Simulation summary

| Formula | Space group | Case | Method | Remark | Result | experimental value |
|---|---|---|---|---|---|---|
| hexagonal HfMoN<sub>2</sub> | P-6m2 | Cr<sub>Mo</sub> center, 1 out of 9 | MACE-MPA-0 (machine-learned potential) | - | energy of substitution -1.12 eV | - |
| monoclinic In<sub>2</sub>GaAl<sub>2</sub>P<sub>5</sub> | Cm | S<sub>P</sub> center (site 3 of 5), 1 out of 15 | DFT (r2SCAN) | - | computed widest DOS gap near the Fermi level E<sub>F</sub> 1.089 eV; computed energy separation between the highest filled and lowest empty states 0.000 eV | - |
| orthorhombic ZnSiN<sub>2</sub> (100) | - | t<sub>film</sub> = 7.9 Å | DFT (PBEsol) | - | computed minimum vertical band gap 2.092 eV | - |
| ferruccite (NaBF<sub>4</sub>) | Cmcm | (001)-oriented surface, t<sub>film</sub> = 10.3 Å | HSE06@PBE | - | valence band maximum below the vacuum level 11.12 eV | - |
| 2H delafossite AgCoO<sub>2</sub> (11-20) | - | t<sub>film</sub> = 7.2 Å | DFT (r2SCAN) | - | electron affinity χ 4.56 eV | - |
| orthorhombic CoNi<sub>3</sub>GeSi<sub>3</sub> | Imm2 | - | DFT (PBEsol) | - | ΔH<sub>f</sub> -0.49 eV/atom | - |
| MnP-type PdSi (010) | Pnma | t<sub>film</sub> = 10.4 Å | DFT (PBEsol) | - | E<sub>surf</sub> 1.60 J/m² | - |
| trigonal Hf<sub>3</sub>CN<sub>2</sub> | P-3m1 | - | DFT (PBEsol) | - | density of states N(E) averaged over approximately E<sub>F</sub> ± 0.4 eV 0.271 states/eV per atom | - |
| hexagonal La<sub>2</sub>ScFeO<sub>6</sub> (11-20) | P-6m2 | t<sub>film</sub> = 3.8 Å | DFT (PBE) | not the ground state | electron affinity χ 2.96 eV | - |
| Mn3Ir | - | (0001) film, about 8 Å thick, with Mg for the outermost Mn | DFT (PBEsol) | - | ⟨d<sub>NN</sub>⟩ 2.438 angstrom; thickness d from the bottommost to the topmost atom 6.938 angstrom; nearest-neighbor distance between a substituted site and the rest of the film 2.642 angstrom | - |
| orthorhombic Mo<sub>3</sub>Al (010) | Immm | t<sub>film</sub> = 8.8 Å | PW91 | - | density of states N(E) averaged over approximately E<sub>F</sub> ± 0.2 eV 0.887 states/eV per atom | - |
| monoclinic ZnV<sub>2</sub>O<sub>6</sub> | C2 | neutral Zn<sub>V</sub> center, 36-atom simulation cell | DFT (r2SCAN) | - | net spin magnetic moment per cell 1 μB; maximum site-projected spin moment 0.787 μB | - |
| KS | P-62m | neutral S vacancy (site 2 of 2), 36-atom cell, S-rich | PET-OMat-S (machine-learned potential) | - | defect formation energy 1.08 eV | - |
| trigonal PbSi<sub>2</sub>GeSn<sub>2</sub> | P3m1 | - | r2SCAN+D3(BJ) | doubtful: it includes the strain energy of another functional's geometry | ΔH<sub>f</sub> 0.19 eV/atom | - |
| cubic CdO (001) | Fm-3m | t<sub>film</sub> = 9.4 Å | SevenNet-0 (machine-learned potential) | - | E<sub>surf</sub> 0.52 J/m² | CdO (Fm-3m): mean surface energy = 0.5 J/m² (rough surface enthalpy from heat of dissolution of powder, heat of solution calorimetry) |
| In3GaAl2N6 | Cm | - | DFT (PBEsol) | - | computed widest DOS gap near the Fermi level E<sub>F</sub> 0.872 eV; computed energy separation between the highest filled and lowest empty states 0.872 eV | - |
| GaP (110) | - | t<sub>film</sub> = 9.6 Å | DFT (PBEsol) | - | ⟨d<sub>NN</sub>⟩ 2.335 angstrom; film thickness t from the outermost nuclear positions 8.098 angstrom; minimum atomic pair distance r<sub>min</sub> 2.316 angstrom | - |
| orthorhombic PdPtCd<sub>4</sub>Zn<sub>2</sub> | Pmm2 | - | PET-OMAD-S (machine-learned potential) | - | average volume per atom 16.8 Å³/atom | - |
| tetragonal Pb<sub>2</sub>SeTe | P4mm | neutral V<sub>Pb</sub> center (next to 4 Se and 2 Te), 32-atom cell, chemical potentials of the pure elements | PET-OMAD-S (machine-learned potential) | - | defect formation energy 1.60 eV | - |
| orthorhombic Sn<sub>2</sub>SiGeO<sub>8</sub> | Immm | - | DFT (LDA) | - | calculated density 6.362 g/cc; ⟨d<sub>NN</sub>⟩ 1.850 angstrom; a 5.985 angstrom; cell length b 6.317 angstrom; unit cell dimension c 6.436 angstrom; average distance from Ge to its 6 nearest neighbors 1.909 angstrom | - |
| trigonal Ti<sub>2</sub>S<sub>2</sub>Se | P-3m1 | - | PBE+D3(BJ) | - | average volume per atom 21.9 Å³/atom | - |
| monoclinic GeSi<sub>2</sub>N<sub>4</sub> | P2<sub>1</sub>/m | - | SevenNet-0 (machine-learned potential) | - | ΔH<sub>f</sub> -0.80 eV/atom | - |
| Si2CGe | P3m1 | (11-20) surface, 8.5 Å film | DFT (PBE) | doubtful: it includes the strain energy of another functional's geometry | E<sub>surf</sub> 0.11 J/m² | - |
| tetragonal Ca<sub>4</sub>SiGe (101) | P4/mmm | t<sub>film</sub> = 4.1 Å | DFT (PBEsol) | - | E<sub>surf</sub> 0.53 J/m² | - |
| YTlGe | Cmcm | (010) surface, 15.5 Å film | DFT (PBE) | - | ⟨d<sub>NN</sub>⟩ 2.970 angstrom; film thickness t from the outermost nuclear positions 13.51 angstrom; minimum atomic pair distance r<sub>min</sub> 2.905 angstrom | - |
| trigonal Ba<sub>3</sub>TaTi<sub>2</sub>O<sub>9</sub> | P-3m1 | neutral V<sub>Ba</sub> center (site 1 of 2), 30-atom cell, chemical potentials of the pure elements | MACE-MPA-0 (machine-learned potential) | - | defect formation energy 3.62 eV | - |
| PtNi2 | Immm | (001) surface, 15.5 Å film | DFT (PBEsol) | - | ⟨d<sub>NN</sub>⟩ 2.507 angstrom; film thickness t from the outermost nuclear positions 13.92 angstrom; minimum atomic pair distance r<sub>min</sub> 2.482 angstrom | - |
| Ta5NbC6 | C2/m | - | DFT (PBE) | - | ΔH<sub>f</sub> -0.66 eV/atom | - |
| rhombohedral Al<sub>5</sub>N<sub>2</sub>P<sub>2</sub>As (11-20) | R3m | t<sub>film</sub> = 5.4 Å | RPBE | - | valence band maximum below the vacuum level 4.94 eV | - |
| monoclinic TaSnS<sub>4</sub> | P2/m | neutral Ta<sub>Sn</sub> center, 24-atom simulation cell | PBE+D3(BJ) | - | mean outward relaxation of the nearest neighbours around the defect -0.144 angstrom; largest displacement of a host atom 0.176 angstrom | - |
| cubic Pb<sub>4</sub>TeSe<sub>3</sub> | Pm-3m | - | PET-OMAD-S (machine-learned potential) | - | average volume per atom 29.8 Å³/atom | - |
| low cristobalite (SiO<sub>2</sub>) | - | neutral Si<sub>i</sub> center, supercell size: 24 atoms, chemical potential limit: Si-rich | rSCAN | doubtful: it includes the strain energy of another functional's geometry | defect formation energy 5.14 eV | - |